Computed values

| Compound | Symmetry | Functional | Density of states within about 0.2 eV of the Fermi level [states/eV per atom] |
|---|---|---|---|
| WNi4 | I4/m | DFT (LDA) | 0.889 |